DFT results

With r2SCAN, we obtain for CuAuSn in I4/mmm a N(E) within ~0.2 eV of E_F of 0.300 states/eV per atom.

Calculations on Sr2RuNbO6 in I4/m (biaxial ε_∥ = +1.5%, (001) plane) with PBE yield a N(E) within ~0.2 eV of E_F of 0.338 states/eV per atom, a spin polarization near the Fermi level of -85.11 %, a largest local spin magnetic moment μ_spin of 0.769 Bohr magnetons, a strain energy per atom of 5.077 meV atom⁻¹ and an average in-plane stress (σ_xx + σ_yy)/2 (tensile > 0) of 4.446 GPa.

With revPBE, we obtain for ScVPSb in P63mc (+1.12% shear strain between [0001] and [11-20]) (remark: doubtful) a N(E) within ~0.2 eV of E_F of 0.332 states/eV per atom.

Calculations on Mo2Ru2CN3 in P3m1 (at 8 GPa) with r2SCAN yield a N(E) within ~0.2 eV of E_F of 0.786 states/eV per atom.

With WC, we obtain for PdNiSi2 in P21/m (biaxial ε_∥ = -1%, (001) plane) a N(E) within ~0.2 eV of E_F of 0.337 states/eV per atom.

Calculations on Ge5Si2C3 in Cm (at 8 gigapascals) with r2SCAN yield a N(E) within ~0.2 eV of E_F of 0.213 states/eV per atom.

With PBE, we obtain for NbZrO4 in P-4m2 (biaxial ε_∥ = +2.4%, (001) plane) (remark: doubtful: the average over energy may be far from the value at the Fermi level itself, and can even change the other way) a N(E) within ~0.2 eV of E_F of 0.650 states/eV per atom.

Calculations on Ga2NP in P-3m1 (on the lattice of Al2NP) with vdW-DF-cx yield a N(E) within ~0.2 eV of E_F of 0.286 states/eV per atom and an avg. Fermi velocity v_F of 10.31 10⁵ m/s.

With PBEsol, we obtain for Sr2ZnOsO6 in Fm-3m (same cell size and shape as Sr2CdOsO6) a N(E) within ~0.2 eV of E_F of 0.392 states/eV per atom, a spin polarization near the Fermi level of 88.70 % and a largest local spin magnetic moment μ_spin of 1.296 Bohr magnetons.

Calculations on Sc2RuFeO6 in R3 with WC yield a N(E) within ~0.2 eV of E_F of 0.514 states/eV per atom, a spin polarization near the Fermi level of 57.97 % and a largest local spin magnetic moment μ_spin of 3.561 Bohr magnetons.

Calculations on L10 NiPd in P4/mmm with PBEsol yield a N(E) within ~0.2 eV of E_F of 1.638 states/eV per atom, an avg. Fermi velocity v_F of 2.827 10⁵ m/s, a spin polarization near the Fermi level of -73.29 % and a largest local spin magnetic moment μ_spin of 0.779 Bohr magnetons.

Calculations on tin selenide in P63/mmc with revPBE yield a N(E) within ~0.2 eV of E_F of 0.133 states/eV per atom.

With PBEsol, we obtain for TiHfCN in P4/mmm (biaxial ε_∥ = +2.25%, (001) plane) a N(E) within ~0.2 eV of E_F of 0.304 states/eV per atom and an avg. Fermi velocity v_F of 6.535 10⁵ m/s.

With PBE, we obtain for TiCo2Nb in P4/mmm (remark: not the ground state) a N(E) within ~0.2 eV of E_F of 1.042 states/eV per atom, an avg. Fermi velocity v_F of 2.810 10⁵ m/s, a spin polarization near the Fermi level of 45.31 % and a largest local spin magnetic moment μ_spin of 1.123 Bohr magnetons.

With PBE, we obtain for a two-dimensional structure of copper monotelluride (biaxial in-plane strain ε = +1%) a N(E) within ~0.2 eV of E_F of 0.333 states/eV per atom.

Calculations on Fe6AgNi in P-6m2 with vdW-DF-C09 yield a N(E) within ~0.2 eV of E_F of 1.497 states/eV per atom, a spin polarization near the Fermi level of 19.91 % and a largest local spin magnetic moment μ_spin of 1.740 Bohr magnetons.

With PBE, we obtain for TaVS5 in I4mm a N(E) within ~0.2 eV of E_F of 0.595 states/eV per atom.

Calculations on InAu2Sb in P-6m2 (same cell size and shape as InCu2Sb) with PBE yield a N(E) within ~0.2 eV of E_F of 0.279 states/eV per atom, an avg. Fermi velocity v_F of 9.894 10⁵ m/s, an orientationally averaged unscreened plasma frequency of 6.484 eV, an ab-plane unscreened plasma frequency of 6.879 eV, a free-carrier plasma energy in the c direction of 5.614 eV and a (ρλ)_avg over directions of 13.38 10⁻¹⁶ Ω m².

With MS2, we obtain for NaPdGa6 in P4/mmm a N(E) within ~0.2 eV of E_F of 0.306 states/eV per atom.

Calculations on ZrTiTa2Si4 in Pmm2 (same cell size and shape as ZrTiV2Si4) with r2SCAN yield a N(E) within ~0.2 eV of E_F of 0.421 states/eV per atom.

With PBE, we obtain for Ta3VC4 in C2/m (same cell size and shape as Ta3NbC4) a N(E) within ~0.2 eV of E_F of 0.450 states/eV per atom, a spin polarization near the Fermi level of 2.40 % and a largest local spin magnetic moment μ_spin of 0.264 Bohr magnetons.

With LDA, we obtain for CsCl-type RuGa a N(E) within ~0.2 eV of E_F of 0.929 states/eV per atom and an avg. Fermi velocity v_F of 4.709 10⁵ m/s.

With PBEsol, we obtain for La2PdCuSb4 in P-4m2 a N(E) within ~0.2 eV of E_F of 0.438 states/eV per atom.

With PBEsol, we obtain for WSiC2 in P3m1 a N(E) within ~0.2 eV of E_F of 0.334 states/eV per atom, an isotropic shear modulus μ (Hill approximation) of 93.84 GPa, an aggregate Young's modulus Y (VRH) of 249.1 GPa, an elastic stiffness coefficient c11 of 401.3 GPa, an elastic stiffness coefficient c12 of 132.1 GPa and an elastic stiffness coefficient c13 of 149.2 GPa.

With r2SCAN, we obtain for TiNbO4 in Cmmm a N(E) within ~0.2 eV of E_F of 0.579 states/eV per atom.

Calculations on zirconium diboride in P6/mmm (same cell size and shape as TaB2) with PW91 yield a N(E) within ~0.2 eV of E_F of 0.100 states/eV per atom.

Calculations on PbGe9 in R3m with GFN1-xTB (tight binding) yield a N(E) within ~0.2 eV of E_F of 0.083 states/eV per atom.

Calculations on Na2Mg5Sn3 in I4/mmm with PBEsol (remark: doubtful) yield a N(E) within ~0.2 eV of E_F of 0.300 states/eV per atom.

With r²SCAN+rVV10, we obtain for GeSi2C3 in P3m1 a N(E) within ~0.2 eV of E_F of 0.145 states/eV per atom.

With LAK, we obtain for Ni4N in P-43m (+2% biaxial strain in the (001) plane, other dimensions held) a N(E) within ~0.2 eV of E_F of 0.856 states/eV per atom.

Calculations on ruthenium with PBE yield a N(E) within ~0.2 eV of E_F of 0.812 states/eV per atom and an avg. Fermi velocity v_F of 6.732 10⁵ m/s.

Calculations on ZrVSiGe in Pmm2 (biaxial ε_∥ = -1.2%, (001) plane) with rSCAN yield a N(E) within ~0.2 eV of E_F of 0.803 states/eV per atom.